{"compound": "Mg2PbZn3Te6", "space_group": "No. 156", "system": "same cell size and shape as Mg2HgZn3Te6", "method": "DFT (PBEsol)", "calculated smallest direct gap [eV]": 0.947}
{"compound": "cubic PbZrO3", "space_group": "Pm-3m", "system": "started as Pm-3m", "method": "HSE06@PBE", "calculated smallest direct gap [eV]": 3.479}
{"compound": "HfSnSi2O8", "space_group": "I-4", "method": "LAK", "calculated smallest direct gap [eV]": 4.123}
{"compound": "ZrCl4", "space_group": "P2/c", "system": "at 3 GPa", "method": "hybrid DFT (HSE06)", "calculated smallest direct gap [eV]": 4.474}